Relaxed structures from a DFT study of Al on Si's site next to S on Si's site in Si (Fd-3m)

They can include metastable forms and reference structures, such as a clean host or a free molecule. Learned potentials proposed many of the starting structures, and made any amorphous part.

A periodic cell (AlSSi254, net moment 1 μB), relaxed in DD-r2SCAN (8.5% exact exchange):
256
Lattice="-10.8755 10.8755 10.8755 10.8755 -10.8755 10.8755 10.8755 10.8755 -10.8755" pbc="T T T"
Si 9.516 9.52 -9.517
Si 8.158 10.877 -8.155
Si 10.85 8.147 -8.139
Si 6.798 9.517 -6.796
Si 12.237 9.456 -6.794
Si 14.942 6.766 -6.746
Si 10.893 10.855 -5.452
Si 10.872 5.437 -5.432
Si 16.314 5.415 -5.412
Si 13.58 8.137 -5.408
Si 8.157 8.156 -5.436
Si 5.439 10.878 -5.436
Si 9.513 4.075 -4.076
Si 14.952 4.059 -4.056
Si 6.795 6.797 -4.077
Si 12.234 6.777 -4.055
Si 4.079 9.518 -4.078
Si 9.521 9.517 -4.082
Si 6.801 12.237 -4.079
Si 4.081 14.959 -4.074
Si 10.87 2.715 -2.715
Si 16.311 2.705 -2.705
Si 8.153 5.435 -2.716
Si 13.591 5.421 -2.702
Si 5.437 8.158 -2.719
Si 10.872 8.152 -2.715
Si 2.719 10.877 -2.718
Si 8.158 10.873 -2.721
Si 5.44 13.596 -2.718
Si 2.714 16.321 -2.715
Si 4.033 1.396 -1.391
Si 9.511 1.354 -1.356
Si 6.79 4.076 -1.357
Si 17.667 4.079 -1.357
Si 4.078 6.8 -1.36
Si 9.511 6.794 -1.356
Si 14.95 6.796 -1.357
Si 6.797 9.517 -1.36
Si 12.233 9.515 -1.36
Si 4.079 12.236 -1.36
Si 1.364 14.958 -1.355
Si 14.951 1.349 -1.35
Si 12.23 4.067 -1.348
Si 1.368 9.517 -1.35
Si 2.681 19.056 -0.079
Si 10.874 -0.003 0.002
Si 16.312 -0.006 0.006
Si 21.712 0.029 -0.021
Si 8.129 2.692 -0.001
Si 13.592 2.711 0.007
Si 2.689 2.756 -0.021
Si 5.433 5.437 0.002
Si 10.862 5.424 0.003
Si 16.309 5.439 0.002
Si 2.723 8.156 0.006
Si 8.153 8.156 0
Si 13.589 8.154 0
Si 0.006 10.877 0.007
Si 5.436 10.875 0
Si 2.721 13.595 0.002
Si 0.026 16.34 -0.001
Si 1.323 1.395 1.296
Si 9.515 -1.36 1.363
Si 14.952 -1.362 1.364
Si 6.758 1.337 1.383
Si 12.232 1.356 1.364
Si 17.672 1.358 1.361
Si 4.073 4.077 1.358
Si 9.498 4.061 1.362
Si 14.952 4.076 1.361
Si 1.359 6.797 1.361
Si 6.795 6.797 1.36
Si 12.227 6.79 1.358
Si -1.359 9.517 1.361
Si 4.079 9.516 1.364
Si 9.514 9.517 1.357
Si 1.362 12.237 1.364
Si 6.796 12.236 1.356
Si -1.344 14.971 1.362
Si 4.078 14.954 1.363
Si 1.381 17.71 1.384
Si 10.876 -2.72 2.721
Si 16.314 -2.718 2.721
Al 2.721 -0.004 2.664
Si 8.152 -0.009 2.725
Si 13.594 0.001 2.722
Si -0.006 2.724 2.702
Si 5.446 2.743 2.737
Si 10.871 2.715 2.722
Si 16.313 2.718 2.72
Si 2.717 5.435 2.72
Si 8.164 5.447 2.719
Si 13.591 5.436 2.718
Si 0 8.156 2.72
Si 5.436 8.155 2.721
Si 10.876 8.16 2.715
Si -2.718 10.878 2.718
Si 2.716 10.875 2.722
Si 8.153 10.875 2.716
Si 0.003 13.598 2.722
Si 5.438 13.593 2.721
Si 2.727 16.317 2.725
Si 5.595 -2.878 2.908
Si 9.516 -4.077 4.081
Si 14.952 -4.076 4.077
Si 12.233 -1.355 4.078
Si 6.827 -1.348 4.13
Si -1.345 1.353 4.073
Si 4.137 1.357 4.082
Si 9.511 1.359 4.082
Si 14.954 1.362 4.082
Si -4.075 4.074 4.077
Si 1.365 4.062 4.073
Si 6.814 4.095 4.079
Si 12.232 4.078 4.078
Si -1.357 6.792 4.077
Si 4.077 6.795 4.08
Si 9.522 6.804 4.077
Si 14.953 6.795 4.074
Si 1.355 9.515 4.082
Si 6.794 9.517 4.076
Si -1.36 12.237 4.078
Si 4.073 12.236 4.078
Si 9.511 12.236 4.073
Si 1.358 14.958 4.082
Si 6.795 14.953 4.081
Si -1.377 17.655 4.079
Si 10.876 -5.435 5.436
Si 16.313 -5.435 5.434
Si 13.594 -2.712 5.433
Si 10.874 0 5.442
Si -2.71 2.712 5.432
Si 2.738 2.7 5.423
Si 8.156 2.721 5.443
Si 13.593 2.723 5.442
Si 0.006 5.428 5.432
Si 5.438 5.436 5.44
Si 10.875 5.439 5.437
Si 16.314 5.435 5.433
Si -2.717 8.155 5.433
Si 2.716 8.154 5.439
Si 8.152 8.156 5.434
Si 13.592 8.156 5.43
Si -0.005 10.875 5.442
Si 5.429 10.875 5.433
Si 10.869 10.876 5.428
Si -2.721 13.594 5.437
Si 2.717 13.595 5.442
Si 8.153 13.593 5.436
Si 8.178 -2.721 5.463
Si 5.457 0.013 5.467
Si 9.509 -6.792 6.792
Si 14.948 -6.789 6.789
Si 6.796 -4.078 6.803
Si 12.235 -4.067 6.789
Si 4.078 -1.361 6.798
Si 9.534 -1.359 6.82
Si 1.366 1.351 6.784
Si 6.816 1.359 6.821
Si 12.235 1.362 6.799
Si -1.357 4.074 6.794
Si 4.076 4.072 6.794
Si 9.518 4.081 6.8
Si -4.074 6.792 6.789
Si 1.357 6.792 6.796
Si 6.797 6.798 6.798
Si 12.234 6.801 6.794
Si -1.366 9.512 6.801
Si 4.075 9.515 6.797
Si 9.507 9.52 6.789
Si -4.083 12.235 6.794
Si 1.356 12.234 6.799
Si 6.784 12.234 6.789
Si 13.593 -5.42 8.142
Si 0.006 2.712 8.147
Si -5.439 8.157 8.136
Si 10.865 8.157 8.144
Si 8.138 10.876 8.142
Si -5.439 13.604 8.144
Si 10.866 -8.149 8.151
Si 8.154 -5.436 8.16
Si 5.436 -2.718 8.16
Si 10.888 -2.718 8.17
Si 2.719 -0.001 8.156
Si 8.172 0.002 8.174
Si 5.441 2.721 8.16
Si 10.878 2.723 8.16
Si -2.718 5.435 8.155
Si 2.72 5.435 8.154
Si 8.159 5.44 8.159
Si -0.003 8.153 8.158
Si 5.435 8.156 8.157
Si -2.728 10.879 8.16
Si 2.716 10.874 8.158
Si 12.227 -6.768 9.491
Si 9.514 -4.074 9.518
Si 6.798 -1.357 9.519
Si -1.359 1.36 9.511
Si 4.078 1.36 9.515
Si 9.526 1.363 9.527
Si -4.078 4.082 9.518
Si 1.358 4.076 9.511
Si 6.799 4.082 9.519
Si -6.781 6.804 9.512
Si -1.364 6.796 9.518
Si 4.076 6.796 9.515
Si 9.517 6.804 9.519
Si -4.086 9.499 9.512
Si 1.357 9.514 9.516
Si 6.794 9.515 9.515
Si 9.485 12.242 9.491
Si -5.463 10.912 10.797
Si 8.15 -8.152 10.876
Si 10.87 -5.432 10.876
Si 8.154 -2.716 10.877
Si -0.002 0 10.873
Si 5.44 0.004 10.875
Si -2.717 2.718 10.874
Si 2.718 2.719 10.873
Si 8.169 2.731 10.878
Si -5.437 5.441 10.885
Si -0.001 5.434 10.874
Si 5.437 5.44 10.876
Si -2.723 8.155 10.885
Si 2.718 8.157 10.876
Si 8.156 8.161 10.878
S -6.824 9.542 12.025
Si 9.507 -6.789 12.237
Si 6.793 -4.075 12.235
Si 4.078 -1.36 12.232
Si 1.363 1.355 12.232
Si 6.803 1.366 12.234
Si -1.347 4.065 12.236
Si 4.076 4.079 12.233
Si -4.055 6.773 12.244
Si 1.357 6.798 12.232
Si 6.796 6.798 12.236
Si 8.15 -5.432 13.593
Si 5.435 -2.717 13.592
Si 2.72 -0.003 13.59
Si 0.008 2.71 13.593
Si 5.434 2.717 13.591
Si -2.702 5.42 13.599
Si 2.718 5.44 13.591
Si 8.146 5.429 13.595
Si 1.359 -1.357 14.949
Si 6.798 -1.36 14.95
Si 4.075 1.359 14.948
Si 1.358 4.082 14.949
Si 6.789 4.071 14.952
Si 5.437 0.001 16.306
Si 2.718 2.725 16.304
Si 4.073 -1.356 17.66
Si 1.344 1.373 17.654
Si 2.705 0.013 19.001
Si 1.322 -1.315 20.36

A periodic cell (AlSSi254, charge +1), relaxed in r2SCAN:
256
Lattice="-10.8885 10.8885 10.8885 10.8885 -10.8885 10.8885 10.8885 10.8885 -10.8885" pbc="T T T"
Si 9.527 9.528 -9.528
Si 10.892 8.171 -8.168
Si 8.167 10.887 -8.166
Si 9.537 6.815 -6.804
Si 6.809 9.527 -6.801
Si 13.61 8.165 -5.451
Si 5.445 5.448 -5.44
Si 10.889 5.446 -5.444
Si 8.173 8.167 -5.437
Si 4.082 4.086 -4.08
Si 9.531 4.087 -4.079
Si 14.976 4.085 -4.081
Si 6.807 6.809 -4.08
Si 12.252 6.809 -4.086
Si 4.082 9.526 -4.083
Si 9.534 9.533 -4.074
Si 6.795 12.251 -4.093
Si 5.445 2.726 -2.718
Si 10.889 2.722 -2.72
Si 2.723 5.447 -2.72
Si 8.167 5.446 -2.72
Si 13.601 5.443 -2.723
Si 5.443 8.167 -2.721
Si 10.899 8.159 -2.711
Si 2.723 10.889 -2.723
Si 8.15 10.89 -2.734
Si 5.443 13.618 -2.729
Si 2.72 16.321 -2.707
Si 4.083 1.362 -1.361
Si 9.537 1.362 -1.351
Si 6.807 4.086 -1.357
Si 12.252 4.081 -1.357
Si 4.082 6.807 -1.359
Si 9.524 6.81 -1.356
Si 1.365 9.526 -1.362
Si 6.802 9.529 -1.362
Si 4.083 12.253 -1.365
Si 9.502 12.254 -1.383
Si 1.359 14.962 -1.351
Si 4.081 17.693 -1.358
Si 1.359 20.415 -1.361
Si -0.001 0 -0.001
Si 5.445 0.003 0
Si 10.892 -0.002 0.005
Si 16.33 -0.003 0.002
Si 2.721 2.722 -0.001
Si 8.173 2.729 0.001
Si 13.61 2.715 -0.001
Si 19.057 2.717 -0.001
Si 0.005 5.441 -0.001
Si 5.443 5.446 0.001
Si 16.334 5.422 -0.002
Si 10.899 5.455 -0.007
Si 13.586 8.122 -0.044
Si 2.724 8.168 0.002
Si 8.162 8.17 0.004
Si 0.007 10.889 -0.001
Si 5.444 10.892 -0.001
Si 10.852 10.91 -0.013
Si 2.724 13.606 0.005
Si 2.718 19.054 0
Si 4.081 -1.359 1.36
Si 9.527 -1.362 1.362
Si 14.969 -1.363 1.363
Si 1.357 1.364 1.359
Si 6.809 1.365 1.361
Si 12.25 1.358 1.365
Si 17.695 1.357 1.36
Si 4.082 4.083 1.36
Si 9.534 4.092 1.367
Si 14.971 4.071 1.362
Si 1.365 6.804 1.36
Si 6.802 6.805 1.363
Si 12.245 6.812 1.401
Si -1.349 9.528 1.362
Si 4.084 9.529 1.363
Si 9.523 9.529 1.363
Si 1.364 12.249 1.365
Si 6.804 12.251 1.36
Si 4.084 14.971 1.362
Si 1.357 17.69 1.361
Si 5.442 -2.72 2.719
Si 10.888 -2.723 2.722
Si 16.333 -2.722 2.726
Si 2.719 0.002 2.719
Si 8.167 0 2.72
Si 13.608 -0.003 2.725
Si -0.003 2.724 2.723
Si 5.439 2.718 2.72
Si 10.887 2.72 2.723
Si 16.333 2.715 2.723
Si -2.721 5.443 2.731
Si 2.723 5.443 2.723
Si 8.15 5.432 2.724
Si 13.609 5.425 2.724
Si 0.007 8.165 2.723
Si 5.443 8.165 2.726
Si 10.852 8.154 2.744
Si -2.704 10.89 2.724
Si 2.725 10.891 2.725
Si 8.164 10.89 2.724
Si 0.002 13.611 2.723
Si 5.445 13.611 2.722
Si -2.711 16.348 2.724
Si 2.721 16.332 2.72
Si 14.972 -4.083 4.084
Si 1.361 -1.357 4.08
Si 6.806 -1.363 4.079
Si 12.246 -1.363 4.087
Si -1.364 1.362 4.082
Si 4.079 1.36 4.08
Si 9.525 1.359 4.085
Si 14.967 1.358 4.083
Si 1.359 4.085 4.082
Si 6.795 4.073 4.085
Si 12.24 4.077 4.092
Si 17.69 4.081 4.081
Si -1.359 6.809 4.081
Si 4.083 6.801 4.087
Si 9.502 6.783 4.088
Si 14.931 6.812 4.087
Si 1.364 9.531 4.083
Si 6.804 9.527 4.084
Si 12.226 9.462 4.107
Si -1.355 12.258 4.092
Si 4.085 12.253 4.087
Si -4.062 14.997 4.088
Si 1.362 14.974 4.085
Si 8.169 -2.723 5.439
Si 13.61 -2.723 5.445
Si -0.001 0 5.442
Si 5.445 0 5.437
Si 10.886 0.001 5.447
Si 16.328 -0.002 5.44
Si -2.724 2.722 5.443
Si 2.721 2.723 5.442
Si 8.164 2.721 5.445
Si 13.61 2.72 5.445
Si -0.001 5.446 5.443
Si -2.734 8.159 5.434
Si 2.724 8.171 5.44
Si 8.162 8.165 5.448
Si 0.002 10.889 5.445
Si 5.445 10.889 5.445
Si 10.891 10.875 5.441
Si 2.721 13.613 5.447
Si 5.445 16.33 5.439
Si 5.443 5.437 5.451
Si 10.882 5.442 5.45
Si 13.588 8.154 5.48
Si -5.432 10.91 5.48
Si -2.72 13.617 5.45
Si 6.813 -4.092 6.796
Si 12.251 -4.088 6.802
Si 4.082 -1.361 6.793
Si 9.525 -1.366 6.807
Si 1.352 1.37 6.799
Si 6.801 1.358 6.803
Si 12.248 1.359 6.808
Si -1.366 4.087 6.801
Si 4.077 4.076 6.814
Si 9.523 4.079 6.81
Si 14.965 4.092 6.798
Si -4.089 6.81 6.808
Si 1.359 6.815 6.795
Si 6.801 6.803 6.809
Si 12.244 6.783 6.83
Si -6.807 9.529 6.81
Si -1.37 9.533 6.798
Si 4.084 9.528 6.805
Si 9.524 9.528 6.808
Si 6.81 12.248 6.802
Si -4.062 12.254 6.83
Si 1.362 12.251 6.808
Si 5.446 -2.724 8.144
Si 2.72 0.001 8.148
Si 8.171 -5.45 8.161
Si 10.893 -2.723 8.163
Si 8.167 0.009 8.165
Si -0.007 2.728 8.164
Si 5.451 2.711 8.178
Si 10.888 2.721 8.168
Si -2.724 5.446 8.165
Si 8.164 5.443 8.168
Si 2.72 5.46 8.155
Si -5.448 8.17 8.171
Si -0.008 8.167 8.159
Si 5.443 8.167 8.168
Si 10.884 8.165 8.17
Si -8.169 10.89 8.168
Si -2.711 10.89 8.182
Si 2.721 10.887 8.166
Si 8.163 10.887 8.169
Si 5.445 13.605 8.163
Si 6.813 -6.815 9.519
Si 12.251 -6.809 9.523
Si 4.112 -4.096 9.514
Si 9.537 -4.092 9.519
Si 6.818 -1.391 9.514
Si 1.357 -1.321 9.535
Si 4.042 1.365 9.535
Si 9.529 1.358 9.531
Si -4.087 4.086 9.526
Si 1.356 4.108 9.505
Si 6.8 4.086 9.533
Si -1.365 6.809 9.526
Si 4.081 6.808 9.527
Si 9.524 6.803 9.531
Si -4.083 9.529 9.531
Si 1.357 9.527 9.524
Si 6.803 9.528 9.529
Si 4.084 12.245 9.526
Si 5.488 0.024 10.845
Si 8.188 -2.724 10.886
Si -2.727 2.726 10.887
Si 8.155 2.711 10.882
Si 2.7 2.758 10.876
Si -5.446 5.446 10.89
Si -0.005 5.448 10.887
Si 5.44 5.448 10.892
Si 10.881 5.437 10.889
Si -2.724 8.167 10.89
Si 2.718 8.166 10.888
Si 8.164 8.167 10.89
Si 9.525 -6.804 12.244
Si 6.818 -4.096 12.22
S 4.145 -1.424 12.187
Si 1.337 1.384 12.184
Si -4.085 6.807 12.25
Si 1.359 6.806 12.249
Si 6.798 1.365 12.29
Si -1.365 4.086 12.25
Si 4.081 4.087 12.251
Si 9.518 4.076 12.256
Si 6.805 6.808 12.251
Si 5.488 -2.766 13.635
Al 2.707 0.014 13.625
Si 0.002 2.719 13.597
Si 5.456 2.758 13.633
Si -2.725 5.447 13.609
Si 2.72 5.446 13.613
Si 6.798 -1.321 14.976
Si -1.351 1.355 14.966
Si 4.148 1.384 14.995
Si -4.079 4.08 14.97
Si 1.366 4.072 14.966
Si -6.804 6.804 14.968
Si -1.358 6.8 14.97
Si 5.451 -5.433 16.322
Si -2.716 2.716 16.327
Si 2.735 2.719 16.33
Si 0.005 5.437 16.327
Si 1.366 1.355 17.683
Si -1.356 4.077 17.688
Si 0.005 2.716 19.048
Si -1.358 1.359 20.411

A periodic cell (AlSSi254, net moment 1 μB), relaxed in r2SCAN:
256
Lattice="-10.8885 10.8885 10.8885 10.8885 -10.8885 10.8885 10.8885 10.8885 -10.8885" pbc="T T T"
Si 9.528 9.531 -9.528
Si 8.167 10.89 -8.165
Si 10.862 8.156 -8.148
Si 14.955 6.782 -6.762
Si 6.806 9.528 -6.804
Si 12.249 9.468 -6.801
Si 10.905 10.868 -5.458
Si 10.884 5.443 -5.439
Si 16.334 5.429 -5.426
Si 13.593 8.148 -5.414
Si 8.166 8.165 -5.442
Si 5.445 10.89 -5.443
Si 9.523 4.08 -4.08
Si 14.969 4.069 -4.066
Si 6.803 6.805 -4.082
Si 12.248 6.785 -4.06
Si 4.083 9.53 -4.083
Si 9.531 9.529 -4.086
Si 6.809 12.251 -4.085
Si 4.086 14.976 -4.08
Si 10.884 2.719 -2.719
Si 16.33 2.712 -2.712
Si 8.162 5.441 -2.72
Si 13.607 5.428 -2.705
Si 5.443 8.168 -2.722
Si 10.884 8.162 -2.718
Si 2.722 10.89 -2.721
Si 8.168 10.886 -2.724
Si 5.446 13.611 -2.722
Si 2.717 16.339 -2.719
Si 4.04 1.391 -1.384
Si 9.523 1.356 -1.357
Si 14.969 1.353 -1.354
Si 6.798 4.081 -1.358
Si 12.245 4.072 -1.35
Si 17.688 4.085 -1.36
Si 4.082 6.807 -1.362
Si 9.522 6.803 -1.358
Si 14.968 6.804 -1.359
Si 1.367 9.528 -1.354
Si 6.805 9.529 -1.362
Si 12.247 9.527 -1.362
Si 4.084 12.25 -1.361
Si 1.365 14.975 -1.357
Si 2.679 19.063 -0.074
Si 10.887 -0.003 0.002
Si 16.332 -0.004 0.005
Si 21.74 0.028 -0.02
Si 8.143 2.699 -0.001
Si 13.609 2.715 0.007
Si 2.693 2.758 -0.02
Si 5.439 5.444 0.003
Si 10.877 5.433 0.002
Si 16.329 5.445 0.001
Si 2.725 8.166 0.005
Si 8.163 8.166 0.001
Si 13.606 8.164 0
Si 0.006 10.889 0.007
Si 5.443 10.888 0
Si 2.724 13.611 0.002
Si 0.022 16.355 -0.001
Si 1.332 1.389 1.298
Si 9.526 -1.361 1.364
Si 14.97 -1.363 1.365
Si 6.773 1.345 1.386
Si 12.247 1.358 1.366
Si 17.693 1.36 1.362
Si 4.079 4.082 1.36
Si 9.512 4.069 1.364
Si 14.97 4.081 1.362
Si 1.361 6.805 1.362
Si 6.803 6.806 1.362
Si 12.243 6.8 1.36
Si -1.36 9.528 1.362
Si 4.083 9.527 1.365
Si 9.525 9.528 1.359
Si 1.363 12.251 1.366
Si 6.804 12.25 1.358
Si -1.348 14.986 1.364
Si 4.082 14.972 1.364
Si 1.376 17.725 1.386
Si 10.889 -2.723 2.723
Si 16.333 -2.721 2.724
Al 2.731 -0.01 2.672
Si 8.164 -0.005 2.728
Si 13.61 0.001 2.725
Si -0.001 2.722 2.704
Si 5.454 2.747 2.741
Si 10.885 2.719 2.725
Si 16.333 2.722 2.723
Si 2.72 5.442 2.723
Si 13.607 5.443 2.721
Si 8.175 5.455 2.723
Si -0.001 8.165 2.723
Si 5.442 8.165 2.724
Si 10.89 8.17 2.719
Si -2.722 10.89 2.721
Si 2.72 10.887 2.725
Si 8.163 10.889 2.719
Si 0.002 13.613 2.725
Si 5.444 13.609 2.723
Si 2.726 16.334 2.728
Si 5.579 -2.858 2.885
Si 9.527 -4.081 4.084
Si 14.97 -4.081 4.082
Si 12.248 -1.357 4.082
Si 6.828 -1.345 4.126
Si -1.346 1.354 4.078
Si 4.142 1.361 4.088
Si 9.524 1.363 4.088
Si 14.972 1.364 4.086
Si -4.079 4.079 4.082
Si 1.367 4.067 4.078
Si 6.823 4.101 4.084
Si 12.247 4.083 4.084
Si -1.358 6.8 4.082
Si 4.082 6.803 4.085
Si 9.533 6.813 4.082
Si 1.357 9.526 4.086
Si 6.802 9.528 4.082
Si -1.363 12.251 4.084
Si 4.078 12.25 4.082
Si 9.522 12.251 4.079
Si 1.358 14.974 4.088
Si 6.802 14.971 4.084
Si -1.38 17.675 4.084
Si 10.888 -5.441 5.442
Si 16.332 -5.443 5.441
Si 13.61 -2.715 5.439
Si 10.887 0.001 5.448
Si -2.713 2.715 5.438
Si 2.741 2.705 5.43
Si 8.166 2.725 5.45
Si 13.609 2.726 5.448
Si 0.006 5.434 5.438
Si 5.444 5.444 5.447
Si 10.888 5.446 5.444
Si 16.333 5.441 5.44
Si -2.72 8.165 5.44
Si 2.719 8.164 5.445
Si 8.163 8.166 5.441
Si 13.608 8.166 5.438
Si -0.005 10.888 5.448
Si 5.436 10.888 5.439
Si 10.882 10.889 5.436
Si -2.725 13.61 5.444
Si 2.72 13.611 5.448
Si 8.162 13.61 5.442
Si 8.181 -2.724 5.462
Si 5.462 0.016 5.474
Si 9.521 -6.8 6.8
Si 14.966 -6.799 6.799
Si 6.803 -4.082 6.809
Si 12.249 -4.072 6.797
Si 4.083 -1.362 6.806
Si 9.54 -1.36 6.822
Si 1.368 1.353 6.791
Si 6.824 1.362 6.829
Si 12.249 1.364 6.807
Si -1.358 4.079 6.802
Si 4.081 4.078 6.802
Si 9.53 4.086 6.808
Si -4.079 6.8 6.798
Si 1.359 6.8 6.804
Si 6.805 6.807 6.807
Si 12.249 6.809 6.803
Si -1.367 9.524 6.809
Si 4.08 9.526 6.805
Si 9.52 9.532 6.799
Si -4.088 12.249 6.803
Si 1.357 12.249 6.807
Si 6.793 12.249 6.797
Si -5.446 8.166 8.149
Si 10.88 -8.159 8.161
Si 8.163 -5.442 8.169
Si 13.609 -5.427 8.151
Si 5.441 -2.72 8.17
Si 10.897 -2.721 8.176
Si 2.722 -0.001 8.166
Si 8.181 0.002 8.183
Si 0.006 2.715 8.157
Si 5.447 2.725 8.17
Si 10.891 2.726 8.17
Si -2.721 5.442 8.164
Si 2.723 5.442 8.165
Si 8.168 5.447 8.169
Si -0.002 8.163 8.167
Si 5.442 8.166 8.167
Si 10.882 8.167 8.158
Si -2.729 10.892 8.169
Si 2.72 10.888 8.167
Si 8.148 10.889 8.151
Si -5.446 13.616 8.158
Si 12.242 -6.777 9.503
Si 9.525 -4.079 9.529
Si 6.805 -1.359 9.53
Si -1.36 1.362 9.522
Si 4.083 1.362 9.527
Si 9.537 1.364 9.538
Si -4.083 4.086 9.528
Si 1.359 4.081 9.522
Si 6.807 4.087 9.531
Si -6.79 6.809 9.522
Si -1.365 6.804 9.528
Si 4.081 6.805 9.527
Si 9.529 6.812 9.53
Si -4.089 9.511 9.522
Si 1.359 9.525 9.527
Si 6.802 9.527 9.527
Si 9.498 12.256 9.503
Si -5.454 10.93 10.815
Si 8.16 -8.162 10.888
Si 10.883 -5.439 10.888
Si 8.164 -2.719 10.89
Si -0.002 0 10.886
Si 5.445 0.004 10.888
Si -2.721 2.721 10.887
Si 2.721 2.723 10.886
Si 8.177 2.733 10.891
Si -5.444 5.445 10.895
Si 0 5.441 10.887
Si 5.443 5.447 10.889
Si -2.724 8.165 10.895
Si 2.722 8.167 10.889
Si 8.165 8.17 10.891
S -6.798 9.519 12.075
Si 6.802 -4.081 12.25
Si 4.082 -1.361 12.247
Si 1.363 1.358 12.247
Si 6.81 1.367 12.249
Si -1.353 4.074 12.249
Si 4.081 4.084 12.247
Si 1.359 6.806 12.247
Si 9.521 -6.8 12.251
Si -4.064 6.785 12.254
Si 6.804 6.806 12.25
Si 8.161 -5.44 13.608
Si 5.442 -2.721 13.608
Si 2.722 -0.002 13.607
Si 0.005 2.716 13.61
Si 5.439 2.72 13.608
Si -2.711 5.432 13.616
Si 2.721 5.447 13.608
Si 8.155 5.434 13.611
Si 4.083 -4.085 14.968
Si 1.36 -1.358 14.967
Si 6.806 -1.362 14.968
Si 4.079 1.361 14.967
Si 1.359 4.087 14.967
Si 6.797 4.076 14.971
Si 5.443 0.001 16.326
Si 2.72 2.727 16.325
Si 4.078 -1.357 17.683
Si 1.347 1.374 17.677
Si 2.71 0.011 19.028
Si 1.33 -1.319 20.393
